Q: What does r2SCAN+rVV10 give for PbZrO$_4$(110) in P2/c?
A: The surface energy is 1.37 J/m².

Q: What does r²SCAN give for Ca$_4$ZnO$_5$ in R$\bar{3}$m?
A: The density is 3.96 g/cm³, the energy above competing phases is 52 meV/atom and the cohesive energy is 5.24 eV/atom.